According to r²SCAN+rVV10, HNMe2 adsorbed on a free monolayer of h-BN (coverage 0.74 × 10¹⁴ cm⁻², molecular state) has a shortest adsorbate-surface N(ads)···B(surf) contact (non-bonded) of 2.84 Å.